First-principles data

We ran rev-vdW-DF2 on a sheet of ScSbS3 (P21/m) (number of layers: 1) and found that its hole effective mass (harmonic mean over directions) is 0.757 m0.
When cesium rubidium vanadium nitride (CsRbV2N4) (F-43m) is calculated with vdW-DF-cx (remark: doubtful), the hole effective mass (harmonic mean over directions) is 0.258 m0.